Simulation summary

- Mn3Pb [#225]: LDA (remark: not the ground state) density of states within about 0.2 eV of the Fermi level 1.581 states/eV per atom, mean Fermi velocity 1.992 10⁵ m/s, spin polarisation near the Fermi level -50.40 %, largest spin moment on one atom 3.238 μB
- W2GeC [P63/mmc]: vdW-DF2 density of states within about 0.2 eV of the Fermi level 0.562 states/eV per atom
- Nb3Ir [#223], +0.5% biaxial strain in the (001) plane: r2SCAN+SOC density of states within about 0.2 eV of the Fermi level 0.570 states/eV per atom, energy relative to the unstrained cell 1.309 meV/atom, mean in-plane stress, positive in tension 2.472 GPa
- AuB [#164]: PBEsol density of states within about 0.2 eV of the Fermi level 0.367 states/eV per atom, mean Fermi velocity 7.323 10⁵ m/s
- Y2PdSn [#38], on the lattice of Y2PdGe: OFR2 density of states within about 0.2 eV of the Fermi level 0.524 states/eV per atom, mean Fermi velocity 3.381 10⁵ m/s
- ordered Hf0.5Zr1.5Cu [#99]: r2SCAN+rVV10 density of states within about 0.2 eV of the Fermi level 0.528 states/eV per atom
- RuAgZnSn [#216]: OFR2 density of states within about 0.2 eV of the Fermi level 0.562 states/eV per atom, mean Fermi velocity 5.870 10⁵ m/s
- TaRu2 [#194]: PBEsol density of states within about 0.2 eV of the Fermi level 0.931 states/eV per atom, shear modulus (Hill average) 70.87 GPa, Young's modulus (Hill average) 196.2 GPa, elastic constant C11 400.5 GPa, elastic constant C12 326.5 GPa, elastic constant C13 145.0 GPa